Compound & Space group & Method & Result \\
\hline
W2Co & I4/mcm & r2SCAN & cell volume per atom 14.0 A^3/atom \\
beta-TiFeH & Pmma & r2SCAN & stiffness coefficient c11 227 GPa; stiffness coefficient c12 64.9 GPa; stiffness coefficient c13 86.5 GPa; stiffness coefficient c22 279 GPa; stiffness coefficient c23 67.7 GPa; stiffness coefficient c33 262 GPa \\
K2AgCuCl4 & Imma & r²SCAN+rVV10 & me* 0.46 m₀ \\
TaMnRhGa & F-43m & r²SCAN shifted to the HSE06 gap & direct absorption coefficient at 589 nm 14 per μm; η_max of an ideal 0.5 μm thick solar cell (direct transitions only) 18.3 % \\
MnCr2TeO8 & Cmmm & r²SCAN+U & stiffness coefficient c44 114 GPa; stiffness coefficient c55 164 GPa; stiffness coefficient c66 44.7 GPa \\
Ti3OCl7 & Cm & r²SCAN+U+rVV10 shifted to the HSE06 gap & computed optical absorption onset relative to Eg 0.19 eV; direct optical absorption onset E_onset at 10 μm⁻¹ 4.34 eV; direct absorption coefficient at 589 nm 0.00 per μm; η_max of an ideal 0.5 μm thick solar cell (direct transitions only) 7.6 % \\
CuScSnS4 & Imma & r²SCAN shifted to the HSE06 gap & a-axis refractive index at 589 nm 3.68; refractive index at 589 nm for light polarized along b 3.46; c-axis refractive index at 589 nm 3.41 \\
Mg2Rh2Ge3 & C2/m & r2SCAN & DOS at EF 0.30 per eV per atom \\